First-principles data

When an H atom (of a hydroxyl; nearest O at 0.988 and 1.77 Å; its O has Zn at 1.97 Å (which has 4 O), Zn at 2.05 Å (4 O), In at 2.23 Å (6 O)) at interstitial H (charge +1; as a hydroxyl; nearest metals In at 2.3 Å, Zn at 2.4 Å, Zn at 2.4 Å, Ga at 2.7 Å and In at 2.8 Å) in amorphous InGaZnO4 (cooled at 3 K/ps) is calculated with LAK on r2SCAN geometries (remark: such values missed their lab check, which had only other elements; a learned potential made the glass; includes a lasting rearrangement of the glass), the nuclear quadrupole coupling constant C_Q of ²H is 0.222 MHz and the asymmetry ηQ of the quadrupole coupling tensor is 0.02.